The Pd_Cu defect in triclinic CuCo2BiO4 (P-1) (1 in 4) was studied in PBEsol, where its substitution energy equals -0.60 eV.
Ag was studied in PBEsol, where its mean Fermi velocity equals 14.14 10⁵ m/s.